Calculated properties

| Compound | Space group | Case | Theory | Remark | Result |
|---|---|---|---|---|---|
| hexagonal CoRh (11-20) | P-6m2, no. 187 | 3.9 Å film | GGA-PBEsol | - | density of states N(E) averaged over approximately E_F ± 0.2 eV 1.457 states/eV per atom; degree of spin polarisation around E_F -12.64 %; largest local magnetic moment (spin contribution) 1.978 μB |
| trigonal S2SeTi2 | P-3m1, no. 164 | two-dimensional (2D) nanosheet, 2 layers | PBE+D3(BJ) | doubtful | density of states N(E) averaged over approximately E_F ± 0.2 eV 0.677 states/eV per atom |
| YCI | C2/m | sheet, 2 layers | r2SCAN+D3(BJ) | - | density of states N(E) averaged over approximately E_F ± 0.2 eV 0.311 states/eV per atom |
| orthorhombic tungsten hemicarbide (001) | Pbcn, no. 60 | 5.2 Å film | GGA-PBE | doubtful | density of states N(E) averaged over approximately E_F ± 0.2 eV 0.375 states/eV per atom |
| HfZrSe2Te2 | P2/m | - | PBE+D3(BJ) | - | density of states N(E) averaged over approximately E_F ± 0.2 eV 0.212 states/eV per atom |
| orthorhombic S5TaV | Pmm2, no. 25 | two-dimensional (2D) nanosheet, 2 layers | optB88-vdW | - | density of states N(E) averaged over approximately E_F ± 0.2 eV 0.286 states/eV per atom |
| FeB-type TiSi | Pnma | (001) surface, 5.0 Å film | GGA-PBEsol | - | density of states N(E) averaged over approximately E_F ± 0.2 eV 1.221 states/eV per atom |
| tetragonal GaSn (100) | I-4m2, no. 119 | 16.6 Å film | LDA | - | density of states N(E) averaged over approximately E_F ± 0.2 eV 0.438 states/eV per atom |